Calculated properties

Within r2SCAN+SOC, Nb₅Si₃ (niobium silicide) [I4/mcm, no. 140] is found to have a near-Fermi-level density of states (DOS, window half-width ≈ 0.4 eV) of 0.384 states/eV per atom. Within PBEsol, the (110) surface of In3Al2P5 [C2/m] (14.1 Å film) is found to have an avg. NN distance r_NN of 2.482 Å, a film thickness t from the outermost nuclear positions of 14.03 Å and a shortest interatomic distance d_min of 2.344 Å. A Fe_Sc center (site 3 of 3) in monoclinic O₃Sc₂ (1 in 12) was studied in r2SCAN+rVV10, where its cell spin magnetic moment equals 5 Bohr magnetons and its largest single-site spin moment (m_max) equals 3.970 Bohr magnetons. A (112̄0)-oriented surface of MgPbSnSe₃ (magnesium lead tin selenide) [P3m1, no. 156] (6.2 Å film) was studied in GLLB-SC, where its calculated electronic band gap equals 1.31 eV. Co₈Ga₇Ni intermetallic [I4/mmm, no. 139] (close pair) was studied in r2SCAN+rVV10, where its near-Fermi-level density of states (DOS, window half-width ≈ 0.4 eV) equals 0.607 states/eV per atom, its spin polarization around the Fermi energy equals -11.42 %, its cell spin magnetic moment equals 11.95 Bohr magnetons and its largest single-site spin moment (m_max) equals 1.143 Bohr magnetons. Ga₄In₄SSe₇ [Cm, no. 8] was studied in HSE06+D3(BJ), where its calculated largest E_g near the Fermi energy equals 1.174 eV and its calculated E_gap (HOMO-LUMO) equals 1.174 eV. Within LDA, As₂OSSe [C2/m, no. 12] is found to have a hole eff. mass (directional harmonic avg.) of 0.611 m₀. A Vac_Al⁰ center in TiCu₃Al₂ intermetallic [P6₃/mmc, no. 194] (48-atom cell) was studied in r²SCAN, where its near-Fermi-level density of states (DOS, window half-width ≈ 0.4 eV) equals 0.477 states/eV per atom. Within PBEsol, a Vac_O⁰ center in alpha-cristobalite O₂Si [P4₁2₁2, no. 92] (24-atom cell) is found to have an absorption edge at α = 10 μm⁻¹ of 5.873 eV, a reflectivity at 589 nm of 4.875 %, a n(589 nm) of 1.567, an extinction coefficient k at 589 nm of 0.000, a n(193 nm) of 1.725 and an extinction coefficient k at 193 nm of 0.326. Within r²SCAN, a (010)-oriented surface of GeSi₂Ti₂V [Cmmm, no. 65] (12.8 Å film) is found to have an avg. NN distance r_NN of 2.558 Å, a film thickness t from the outermost nuclear positions of 11.19 Å and a shortest interatomic distance d_min of 2.501 Å. inverse perovskite GeOSr₃ [Pnma, no. 62] was studied in PBEsol, where its enthalpy of formation equals -1.49 eV atom⁻¹. A Hf_Mg center in antifluorite GeMg₂ [Fm3̄m, no. 225] (1 in 16) was studied in r²SCAN, where its substitution energy E_sub equals 1.10 eV. Within r²SCAN, a (101̄0)-oriented surface of Y₃Ir₂AgIn₃ intermetallic [P6̄2m, no. 189] (13.1 Å film) is found to have a work function of 3.38 eV. ordered Mg₀.₂₅Zn₀.₇₅O [Pmmm, no. 47] was studied in SevenNet-0 (machine-learned potential), where its average volume per atom equals 10.1 Å³/atom. InGaAl2NP3 [Cm] was studied in HSE06, where its calculated electronic band gap equals 0.20 eV. Within LDA, the (100) surface of Li2HgSiSe4 [I-42m] (8.6 Å film) is found to have an electron affinity of 4.38 eV. A (001)-oriented surface of AlNbO₄ (aluminum niobium oxide) [P2/c, no. 13] (12.2 Å film) was studied in PBEsol, where its surface energy per unit area equals 1.49 J m-2. A Zr_La center in LaCoIn₅ intermetallic [P4/mmm, no. 123] (1 in 4) was studied in PET-OMAD-S (machine-learned potential), where its substitution energy E_sub equals 0.92 eV. Within HSE06, a Co_Hg center in stannite Cu₂GeHgS₄ (1 in 4) is found to have a calculated largest E_g near the Fermi energy of 1.386 eV, a calculated E_gap (HOMO-LUMO) of 1.386 eV, a cell spin magnetic moment of 3 Bohr magnetons and a largest single-site spin moment (m_max) of 2.608 Bohr magnetons. Measurements on undoped Cu2GeHgS4 (high-temperature orthorhombic, Pmn21) find a band gap of 1.6 eV. A (010)-oriented surface of CsRbPdSe₂ (cesium rubidium palladium selenide) [Imm2, no. 44] (11.4 Å film) was studied in HSE12, where its electron affinity equals 3.24 eV. Within PBEsol, Sr₆ZrO₈ (strontium zirconium oxide) [Fm3̄m, no. 225] (remark: doubtful) is found to have a hole eff. mass (directional harmonic avg.) of 1.271 m₀. Within HSE06+D3(BJ), a Zr_Ti⁰ center in Zr₂TiS₆ (zirconium titanium sulfide) [P3̄m1, no. 164] (36-atom cell) is found to have a calculated largest E_g near the Fermi energy of 1.184 eV and a calculated E_gap (HOMO-LUMO) of 1.184 eV. Within PBEsol, CaPbSn2S4 [Imma] is found to have an average volume per atom of 24.1 Å³/atom. A neutral Ba vacancy (site 2 of 2) in Ba4La3YTe8 [R-3m] (32-atom cell, from the pure elements) was studied in PBEsol (remark: doubtful), where its E_f equals 2.13 eV. A P_O center (next to 2 Mg) in MgAc₂O₄ (magnesium actinium oxide) [I4/mmm, no. 139] (1 in 20) was studied in AM05 (remark: doubtful), where its calculated largest E_g near the Fermi energy equals 0.855 eV. Within r2SCAN+rVV10, a neutral Mn-on-Pd antisite (site 3 of 5) in MnPd14Ga [P4/mmm] (32-atom cell) is found to have a near-Fermi-level density of states (DOS, window half-width ≈ 0.4 eV) of 0.996 states/eV per atom, a spin polarization around the Fermi energy of -7.32 %, a cell spin magnetic moment of 17.21 Bohr magnetons and a largest single-site spin moment (m_max) of 4.294 Bohr magnetons. WN₂ (tungsten nitride) [P6₄22, no. 181] was studied in optB88-vdW, where its calculated electronic band gap equals 0.92 eV. The (100) surface of MgZn2S2Te [Imm2] (10.0 Å film) was studied in LDA (remark: doubtful: it includes the strain energy of another functional's geometry), where its surface energy per unit area equals 0.49 J m-2. CrCuAl intermetallic [P4/nmm, no. 129] was studied in HSE06, where its near-Fermi-level density of states (DOS, window half-width ≈ 0.2 eV) equals 0.272 states/eV per atom. A Sc_Ti center (7-fold site) in Ti₅Se₄ (titanium selenide) [I4/m, no. 87] (1 in 15) was studied in HSE06 (remark: doubtful: it includes the strain energy of another functional's geometry), where its substitution energy E_sub equals -0.32 eV. Within PBEsol, a (010)-oriented surface of MnFe₂Ni₃ intermetallic [Amm2, no. 38] (5.2 Å film) (remark: doubtful) is found to have a spin polarization around the Fermi energy of -43.83 %. Pb₂S₃Se₃Sn₄ [P2/m, no. 10] was studied in PBEsol, where its Hill shear modulus equals 32.18 GPa, its Hill-averaged Young's modulus equals 81.36 GPa, its Voigt-Reuss-Hill Poisson ratio ν_VRH equals 0.264, its longitudinal sound speed in the polycrystalline material equals 3.902 km s⁻¹, its polycrystalline transverse sound velocity equals 2.209 km s⁻¹ and its Θ_D (elastic) equals 248.0 K.